First-principles data

substitutional Mg on an Al site near the amorphous Al2O3/amorphous InGa3Zn2O8 interface, a-InGa3Zn2O8 side, 0.0 Å from interface 1, site with 5 O nearest neighbors | HSE (remark: one site in one model; this method missed its lab check) | Fermi-contact term A_iso for O-17, atom of highest spin density, q = 0: -46.2 MHz